First-principles data

At the HSE06 on r2SCAN+rVV10 geometries level, polar orthorhombic Hf0.5Zr0.5O2 (space group Pca2₁) (epitaxially strained to the (111) plane of the polar phase at 0% biaxial strain, in its own lowest-energy orientation, single Hf16Zr16O64 SQS) (remark: not checked against measurements) shows a theoretical band gap of 5.72 eV.
According to HSE06 on r2SCAN+rVV10 geometries, ZrO2 in the tetragonal P42/nmc phase with 12.5% cerium substitution on the cation sublattice (epitaxially strained to the (111) plane of the polar phase at -2% biaxial strain, in its own lowest-energy orientation, single Zr28Ce4O64 SQS) (remark: not checked against measurements) has a theoretical band gap (counting any defect levels) of 4.18 eV.
According to GGA-PBEsol, P42/nmc tetragonal ZrO2, Mg on 6.25% of cation sites, compensating O vacancies on 3.12% of O sites (epitaxially strained to the (111) plane of the polar phase at +2% biaxial strain, in its own lowest-energy orientation, single Zr30Mg2O62 SQS) (remark: not checked against measurements; the tetragonal cell is distorted, and is tetragonal only on average) has a theoretical band gap (counting any defect levels) of 3.83 eV.
At the LDA level, rock-salt Al0.75Sc0.25N with 6.25% Zr substitution and 2.08% compensating cation vacancies (both per cation site) (σ = 0, single SQS configuration, Al32Sc12Zr3N48) (remark: the same calculation in HSE06 missed its lab check) shows a theoretical band gap (counting any defect levels) of 0.91 eV.
At the LDA level, Ti-doped orthorhombic Pbcn HfO2 with 6.25% of cation sites doped (epitaxially strained to the (001) plane of the polar phase at -1% biaxial strain, in its own lowest-energy orientation, single Hf30Ti2O64 SQS) (remark: not checked against measurements) shows a theoretical band gap (counting any defect levels) of 3.62 eV.
According to HSE06 on r2SCAN+rVV10 geometries, tetragonal (P42/nmc) HfO2 with Sc on 6.25% of the cation sites and Ta on 6.25% of the cation sites (stress-free, one quasi-random Hf28Sc2Ta2O64 cell) (remark: not checked against measurements) has a theoretical band gap (counting any defect levels) of 5.58 eV.
According to HSE06 on r2SCAN+rVV10 geometries, vacancy-compensated Sr-doped Pca2₁ HfO2, Sr on 3.12% of cation sites and vacancies on 1.56% of O sites (epitaxially strained to the (111) plane of the polar phase at -3% biaxial strain, in its own lowest-energy orientation, single Hf31SrO63 SQS) (remark: not checked against measurements) has a theoretical band gap (counting any defect levels) of 5.28 eV.
At the HSE06 on r2SCAN+rVV10 geometries level, Ba-doped orthorhombic Pbcn HfO2 with 3.12% of cation sites doped and charge-compensating O vacancies on 1.56% of O sites (epitaxially strained to the (001) plane of the polar phase at +1% biaxial strain, in its own lowest-energy orientation, single Hf31BaO63 SQS) (remark: not checked against measurements) shows a theoretical band gap (counting any defect levels) of 5.54 eV.